Simulation summary

## NdSc7Hf8N16(10-14) surface [R-3m]
r2SCAN results
surface formation energy: 1.5 J m-2

## cesium nitrate(111) surface [Pnma]
r2SCAN+rVV10 results
surface formation energy: 0.3 J m-2

## NaMg16Zn15HTe31(100) surface [Cm]
r2SCAN results
surface formation energy: 0.3 J m-2

## Li13Zn11N12(021) surface [Pmm2]
r2SCAN results
surface formation energy: 1.1 J m-2